compound  theory  remark  Ti-C bond length in the transition state (breaking bond) [Å]  net QTAIM charge on the adsorbate in the transition state [e]  ZPE difference between transition state and initial state [eV]
reaction Ti(CH3)(Cp)* → Ti(CH3)* + (Cp)* on Si/Ti-terminated C54-TiSi2(131) (axes a < b < c)  rev-vdW-DF2  the saddle has no imaginary mode on a rigid slab; the surface itself rearranges; the barrier may be too low, as DFT didn't follow the whole path; a much lower path may exist; DFT didn't follow the whole path  3.28  0.00  -0.03